Computed values

At the HSE06 level, CH on Se's site in free-standing monolayer PdSe2 (pentagonal) (remark: such values missed their lab check) shows a transition level above valence band (0/-1) of 0.87 eV, a transition level below conduction band (0/-1) of 1.35 eV and a transition level relative to the vacuum level (0/-1) of -5.11 eV.
According to r²SCAN+rVV10, P42/nmc tetragonal Hf₀.₅Zr₀.₅O₂ containing 3.12% lanthanum and 3.12% phosphorus on the metal sites (stress-free, Hf₁₅Zr₁₅LaPO₆₄ SQS supercell, one configuration) (remark: the tetragonal cell is distorted, and is tetragonal only on average) has a density of 8.079 g/cm³ and an effective polar phonon frequency of 213 cm-1.
According to rev-vdW-DF2, the band of the Ge-O stretch of OH bonded to Ge (one mode per cell) at the reacting site before the step Ge-O-H* + Hf(NMe2)4 → Ge-O-Hf(NMe2)3* + HNMe2 (earlier: GeCl4 binds at O-H and loses Cl as HCl, then H2O replaces the grafted group's Cl with OH, releasing HCl (three times)) on OH-terminated α-cristobalite SiO₂(101) with 4.9 single Si-OH groups per nm² (in-plane cell area of 1.6 nm²) has a mean length of the stretching bonds of 1.773 Å.
At the harmonic transition-state theory on RPBE//rev-vdW-DF2 level, the reaction HCOOH* → COOH* + H* on Ru(0001) precovered with 1.9 (Cp) per nm² (1.59 nm² cell) (remark: any barrier to entering the layer is left out) shows a log10 of the reaction probability per collision from the gas (300 °C, if the layer doesn't block it) of -9.1.
At the dielectric-dependent r²SCAN hybrid on r²SCAN geometries level, Fe substituting for Al at an undissociated basal screw dislocation in aluminum nitride in No. 186 (Burgers vector 1/3⟨11-20⟩, line along ⟨11-20⟩, core structure: shuffle set, in the middle of a six-membered ring, one defect per 12.4 Å of line) (remark: the same calculation in r2SCAN missed its lab check in Si) shows a binding energy to the dislocation (positive if they attract, Fermi level at mid-gap, charge -1 at the core and 0 in the bulk) of 0.69 eV.
According to r²SCAN with half a core hole, an O atom (neighbours Zn at 2.00 Å (which has 4 O), Ga at 2.05 Å (5 O), In at 2.15 Å (6 O), In at 2.32 Å (6 O)) in amorphous In-Ga-Zn oxide (In:Ga:Zn = 2:3:1) (defect-free, quenched sample 2, 1 eV broadening, energy scale calibrated to ZnO's measured peak) (remark: not checked against measurements; a learned potential made the glass) has a peak cross-section of the O K-edge absorption (1st of 3 peaks) of 1.61 Mb, a peak cross-section of the O K-edge absorption (2nd of 3 peaks) of 0.79 Mb and a peak cross-section of the O K-edge absorption (3rd of 3 peaks) of 0.50 Mb.
At the r²SCAN+rVV10 level, the ligand transfer F* + Si(CH3)4 → CH3* + SiF(CH3)3, which hands CH3 to a top Ga atom (originally bonded to 5 F) on a-GaF₃ (surface area of 1.39 nm² per cell) (remark: one site of one small amorphous model; the product has a lower form) shows a zero-point correction to the reaction energy (from the separated reactants to the separated products) of 0.01 eV.
At the HSE06 level, the Hᵢ–Y_Zr pair in zircon-type ZrSiO₄ (lowest-energy configuration for each charge state) (remark: the pair may not be bound; not checked against measurements) shows a transition level above valence band (0/-2) of 5.10 eV, a pressure coefficient of the transition level's height above the valence band (0/-2) of 6 meV/GPa and a pressure coefficient of the transition level's depth below the conduction band (0/-2) of 22 meV/GPa.
According to HSE06 on r²SCAN geometries, an In atom (bonded to 5 O; to 6 O without the defect; 2.43 Å from the defect) at interstitial H (charge +1; as a hydroxyl; nearest metals In at 2.4 Å, In at 2.4 Å, Ga at 2.4 Å, Zn at 2.6 Å and Zn at 3.2 Å) in a-In–Ga–Zn–O with cation ratio In:Ga:Zn = 3:1:2 (remark: such values missed their lab check, which had only other elements; a learned potential made the glass; the sign means little, as η is near 1) has a quadrupole coupling C_Q of ¹¹⁵In of 255 MHz.
At the r2SCAN level, Cl on S's site in zinc-blende ZnS in F-43m shows a distance from the Cl atom to its nearest neighbour, Zn (charge -1) of 2.34 Å and a displacement of the Cl atom from the lattice site (charge -1) of 0.88 Å.
According to RPBE//rev-vdW-DF2, the reaction COH* → OH* + C* on Al/Cu-terminated θ-CuAl2(101) (remark: not checked against measurements; the surface itself rearranges) has a reaction energy (each species adsorbed separately) of -1.67 eV.
At the HSE06 level, Cl on C's site next to interstitial N in 4H-SiC in P63mc (4H polytype, charge -1, spin 1/2, on the hexagonal site of C, about Cs symmetry, nucleus: N with 3 Si at 1.77 to 1.85 Å, part of the defect, 4.09 Å from the atom with the most spin) shows an isotropic ¹⁴N hyperfine coupling a of 1.11 MHz, an axial ¹⁴N hyperfine coupling b (A∥ = a + 2b) of 0.26 MHz, a quadrupole coupling eQVzz/h of ¹⁴N of -2.16 MHz, a field-gradient asymmetry η of 0.11, a net spin on the atom (in its Voronoi cell) of 0.004 electrons and a net p spin on the atom (in its PAW sphere) of 0.003 electrons.
At the PBEsol on HSE06 geometries level, Cl on O's site next to Y on Al's site in α-Al2O3 in R-3c (charge 0, spin 1/2, about C1 symmetry, nucleus: Cl with 3 Al at 2.12 to 2.24 Å and 1 Y at 2.44 Å, part of the defect, 2.44 Å from the atom with the most spin) (remark: this charge is never the stable one) shows a quadrupole coupling eQVzz/h of ³⁵Cl of 16.2 MHz and a net spin on the atom (in its Voronoi cell) of 0.048 electrons.
According to ωB97X-D3(BJ), the homogeneous gas-phase protolytic reaction between Sn(CH₃)I₃ and HI producing SnI₄ and CH₄ has an activation entropy at 298 K and 1 bar (from separated reactants, singlet path) of -152.2 J/(mol K) and a zero-point contribution to the activation enthalpy (from separated reactants, singlet path) of -0.6 kJ/mol.
According to HSE06, Te on Si's site next to Zn on Si's site in diamond cubic Si in Fd-3m (charge +1, spin 1/2, about Cs symmetry, nucleus: Si with 1 Zn at 2.32 Å and 3 Si at 2.34 Å, 4.04 Å from the atom with the most spin) (remark: probably depends on the cell's size) has a net spin on the atom (in its Voronoi cell) of 0.005 electrons, a net s spin on the atom (in its PAW sphere) of -0.001 electrons, a net p spin on the atom (in its PAW sphere) of 0.001 electrons and a net d spin on the atom (in its PAW sphere) of 0.002 electrons.
At the harmonic transition-state theory on r²SCAN+rVV10//rev-vdW-DF2 level, the reaction Ti(N(CH3)2)2(NH2)Cl* + H* → Ti(N(CH3)2)2(NH2)* + HCl* on N/Ti-terminated TiN(100) (remark: the same calculation in rev-vdW-DF2 missed its lab check on barriers; the saddle is only one stage's, and another may be higher; freeing the products takes more than this barrier; DFT didn't follow the whole path; a reactant or product has no intact minimum) shows a log10 of the forward rate constant in s⁻¹ (200 °C, per site at unit coverages) of -13.2, a log10 of the forward rate constant in s⁻¹ (300 °C, per site at unit coverages) of -8.4 and a log10 of the forward rate constant in s⁻¹ (400 °C, per site at unit coverages) of -5.0.
According to r²SCAN+rVV10//rev-vdW-DF2, the conversion of adsorbed CH₂CHCHCH₂ and adsorbed oxygen into adsorbed CH₂CHCHCH and adsorbed OH on Ir(100) (remark: not checked against measurements) has a reaction energy (each species adsorbed separately) of -0.42 eV.
At the r2SCAN level, an O atom (bonded to 1 In and 3 Zn; 3.67 Å from the defect) at an O vacancy with one H 4.1 Å away (charge +1; as H on metal; the missing O was bonded to 2 Ga and 1 Zn; the metals nearest to the vacant site are Zn at 2.0 Å, Ga at 2.5 Å, Ga at 3.3 Å, In at 3.6 Å and In at 3.7 Å) in amorphous InGaZnO4 of low density (4.75 g/cm³) (remark: not checked against measurements; a learned potential made the glass; includes a lasting rearrangement of the glass; without the cell's charged background, about 0.2 eV higher per unit of positive charge; with the core hole its sign may differ) shows an initial-state O 1s binding-energy shift (relative to its element's mean in the defect-free film) of 0.28 eV and an initial-state O 1s binding-energy shift (relative to the same atom without the defect) of 0.10 eV.
At the detailed balance with unit sticking on optB88-vdW//rev-vdW-DF2 level, CH₂CNH adsorbed on the (010) surface of NiSi with mixed Ni/Si termination (lattice parameters b < a < c) (remark: the same calculation in rev-vdW-DF2 missed its lab check on binding energies) shows a log10 of the desorption rate constant in s⁻¹ (200 °C) of -10.4, a log10 of the desorption rate constant in s⁻¹ (300 °C) of -5.4 and a log10 of the desorption rate constant in s⁻¹ (400 °C) of -1.9.
According to r²SCAN+rVV10, the etch step (*Ge)2(*SiH)Ge• + CF4(g) → (*Ge)2(*SiH)GeF + CF3(g) (the dangling bond taking F from CF4) on (2×1)-reconstructed Si₀.₅Ge₀.₅(100) surface with each dimer atom terminated by one hydrogen atom (simulation cell of 1.22 nm²) (remark: one random arrangement of the alloy) has a zero-point correction to the activation barrier (from the adsorbed state) of -0.08 eV, a zero-point correction to the transition-state energy (relative to the separated reactants) of -0.07 eV, a zero-point correction to the adsorption energy before reaction of 0.01 eV and a zero-point correction to the reaction energy (from the separated reactants to the separated products) of -0.07 eV.
At the rev-vdW-DF2 level, the transition state for diffusion of H into the Al/Ru-terminated RuAl(110) surface (the most weakly bound atom of an adsorbed layer of 10.5 H atoms/nm² (8 per cell), with the others left on the surface, between its most stable site on the surface and that up to 2.15 Å deep) shows a largest displacement of a host atom (in the cell, from all its H atoms together) of 0.24 Å and a strain energy of the host lattice (in the cell, from all its H atoms together) of 0.50 eV.
At the LAK on r²SCAN geometries level, GaAlAs2 (P-4m2) with Zn on 3.12% of the Al sites (3.4×10²⁰ cm⁻³) (ordered alloy, periodic array of neutral dopants, at the undoped r2SCAN lattice, no spin-orbit coupling) (remark: not checked against measurements) shows a Fermi level below the valence band edge of 0.116 eV and a Fermi level below the conduction band edge of 1.876 eV.
At the r2SCAN level, an O atom (bonded to 4 Zn; 3.53 Å from the defect) at an O vacancy holding one H (charge -1; as H on metal; the missing O was bonded to 1 Ga and 2 Zn; nearest metals Ga at 1.6 Å, Zn at 1.7 Å, Zn at 2.3 Å, Zn at 3.1 Å and Zn at 3.2 Å) in a-In–Ga–Zn–O with cation ratio In:Ga:Zn = 1:1:4 (remark: not checked against measurements; a learned potential made the glass; metals trap two of the electrons, and in HSE06 such forms are almost never as stable as charge +1; without the cell's charged background, about 0.2 eV higher per unit of positive charge; with the core hole its sign may differ) shows an initial-state O 1s binding-energy shift (relative to its element's mean in the defect-free film) of -0.07 eV and an initial-state O 1s binding-energy shift (relative to the same atom without the defect) of -0.15 eV.
According to LAK on r²SCAN geometries, Ga-site-doped GaSb (F-43m) with 2.7×10²⁰ Be atoms per cm³ (1.56% of that sublattice) (periodic dopant array, charge state q = 0, cell fixed to the undoped r2SCAN+rVV10 lattice, no SOC) (remark: the same calculation in HSE06 missed its lab check) has a computed change in the band gap on doping (between the host-like band edges) of 0.007 eV.
At the LAK on r²SCAN geometries level, an O atom (bonded to 1 In and 2 Ga; 3.32 Å from the defect) at an O vacancy (charge 0; the missing O was bonded to 1 In and 2 Ga; nearest metals Ga at 1.6 Å, In at 1.7 Å, Ga at 1.9 Å, Ga at 3.0 Å and Ga at 3.4 Å) in amorphous oxide of In and Ga in the atomic ratio 1:2 (remark: such values missed their lab check; a learned potential made the glass) shows a quadrupole coupling C_Q of ¹⁷O of 4.99 MHz.
According to r2SCAN, the Si_Y–Ge_Y pair in C-type yttrium oxide (charge -2, on the Y site with 6 O at 2.25 to 2.33 Å, atom: O with 1 Si at 1.65 Å and 2 Y at 2.41 Å, 1.7 Å from the defect) has a Bader charge of O (ground state) of -1.57 e and a change in the Bader charge of O (from the perfect crystal) of -0.10 e.
At the one-shot HSE06 on r²SCAN+rVV10 orbitals and geometries level, an isolated slab with 4 metal-atom layers built from bulk ferroelectric Pca21 HfO₂ in the (101) orientation (polar direction c, 36 Å² surface cell with 1 H⁺ attached to the negative face and 1 OH⁻ to the positive face) (remark: not checked against measurements; the bare film is only metastable) shows an energy change from the bare film (per pair of charges put on the faces, taking up H2O, negative if favorable) of -2.599 eV.
At the RPBE//rev-vdW-DF2 level, TiI₄* dissociation into TiI₃* and I* on Al-terminated Al₃Ti(110) with 17.1 preadsorbed H atoms per nm² (in-plane cell area 1.4 nm²) (remark: the search may have missed a lower arrangement of the layer; the top lies below the separated reactants or products) shows an energy of the transition state relative to the gas-phase reactant of 0.05 eV and an energy of the transition state less that on the clean surface, both relative to the gas of 1.05 eV.
According to r2SCAN, a Zn atom (neighbours O at 1.85, 1.90 and 1.91 Å; nearest metal Zn at 3.03 Å) in amorphous oxide of In and Zn in the atomic ratio 1:2 (no defects, quench #7) (remark: not checked against measurements; a learned potential made the glass) has an initial-state Zn 1s binding-energy shift (relative to its element's mean in the defect-free film) of 0.44 eV.
According to ωB97X-D3(BJ), the reactant complex of the gas-phase abstraction Mo((CH3)3CN)2(N(CH3)2)2 + OH → Mo((CH3)3CN)2(CH3NCH2)(N(CH3)2) + H2O (doublet) has a C-H distance (bond that the reaction breaks) of 1.11 Å, a C-H Mayer bond order (bond that the reaction breaks) of 0.91, a O-H distance (bond that the reaction forms) of 2.73 Å and a O-H Mayer bond order (bond that the reaction forms) of 0.00.
According to HSE06 on r²SCAN geometries, a Zn atom (bonded to 5 O; to 4 O without the defect; 3.10 Å from the defect) at interstitial H (charge +1; as a hydroxyl; nearest metals Ga at 2.4 Å, In at 2.7 Å, Ga at 3.0 Å, Zn at 3.1 Å and Ga at 3.4 Å) in amorphous In-Ga-Zn oxide (In:Ga:Zn = 1:4:1) (remark: such values missed their lab check; a learned potential made the glass; the sign means little, as η is near 1) has a quadrupole coupling C_Q of ⁶⁷Zn of 29.7 MHz.
At the HSE06 level, gallium interstitial near the heterointerface of an amorphous HfO₂ film on amorphous InGaZn₄O₇ (distance to interface 2 = 0.1 Å, in a-HfO₂, CN(O) = 5 at q = +3, CN(O) = 5 at q = +1) (remark: one site in one model; one charge is only metastable; this method missed its lab check; includes rebonding) shows a vertical level above valence band of amorphous InGaZn4O7 (charge +2 to +3) of 1.15 eV, a relaxation energy after the vertical transition (charge +2 to +3) of 2.97 eV and a mass-weighted displacement ΔQ between the charge states (+3/+2) of 16.0 amu^½ Å.